DFT-PBEsol run on NaLi2O9 [Imm2] finished: density of states within about 0.4 eV of the Fermi level = 0.252 states/eV per atom
HSE06+D3(BJ) run on 1T-PdSe2 finished: density of states within about 0.4 eV of the Fermi level = 0.291 states/eV per atom
SOGGA11 run on NiPtCo2Cu2 [P4/mmm] finished: density of states within about 0.4 eV of the Fermi level = 1.350 states/eV per atom, spin polarisation near the Fermi level = -55.65 %, largest spin moment on one atom = 1.743 μB
TASK run on WZr3O8 [P1] finished: density of states within about 0.4 eV of the Fermi level = 0.337 states/eV per atom